DFT results

orthorhombic RhSi2 (No. 64), neutral vacancy on the Rh sublattice (V_Rh), 48-atom supercell, Si-rich conditions by GGA-PBEsol (remark: doubtful) → formation enthalpy 1.2 eV
cubic Ag3VSe4 (No. 215), neutral vanadium-on-Ag antisite defect, 32-atom host supercell, chemical potentials taken from the elemental phases by DFT-LDA (remark: doubtful: it includes the strain energy of another functional's geometry) → formation enthalpy -0.1 eV
rhombohedral PtCu3Al3 (No. 160), neutral vacancy on the Al sublattice (V_Al) (next to 6 Al and 6 Cu), 28-atom host supercell, chemical potentials taken from the elemental phases by r²SCAN → formation enthalpy 1.5 eV
trigonal Ga7AlTe4Se4 (No. 156), neutral vacancy on the Ga sublattice (V_Ga) (site 3 of 7), 48-atom host supercell, chemical potentials taken from the elemental phases by HSE06+D3(BJ) (remark: doubtful: it includes the strain energy of another functional's geometry) → formation enthalpy 2.2 eV